Crystal, Symmetry, Case, Functional, Remark, Isotropic ¹⁷O hyperfine coupling a [MHz], Axial ¹⁷O hyperfine coupling b (A∥ = a + 2b) [MHz], Quadrupole coupling eQVzz/h of ¹⁷O [MHz], Net spin on the atom (in its Voronoi cell) [electrons]
HfO2, Pca21, "F substitutional on O neighboring a Ti substitutional on Hf (F_O–Ti_Hf), charge +2, spin 1/2, on the O site with 3 Hf at a mean 2.10 Å, about C1 symmetry, nucleus: O with 1 Ti at 2.10 Å, 2 Hf at 2.16 to 2.33 Å and 1 O at 2.23 Å, with the most spin", DD-PBE0 on HSE06 geometries, the electron may be partly the host's own, -58.0, -91.6, -8.41, 0.583
α-Al2O3, R-3c, "Y substitutional on Al neighboring an Y substitutional on Al (Y_Al–Y_Al), charge +2, spin 1, about C1 symmetry, nucleus: O with 3 Al at 1.85 to 1.90 Å and 1 Y at 2.15 Å, 2.28 Å from the atom with the most spin", PBEsol on HSE06 geometries, -, -10.4, -13.5, -1.76, 0.163